First-principles data

| compound | symmetry | case | functional | result |
|---|---|---|---|---|
| Ti-Nb compound TiNb | I4_1/amd | - | PET-MAD-S 1.6 (machine-learned potential) | ΔE vs. Cmmm order 2.862 meV/atom |
| Zn2SSe | P3m1 | -1.5% biaxial strain in the (0001) plane | Stillinger-Weber (force field) | E_strained − E_unstrained 4.354 meV/atom; average in-plane normal stress (+ tensile, − compressive) -2.241 GPa |